Ba3SrRh4Co4Sn8 (space group I4mm); HISS (remark: doubtful: it includes the strain energy of another functional's geometry); energy of mixing from BaRhCoSn2 and SrRhCoSn2 in the P4/nmm structure 1.434 meV/atom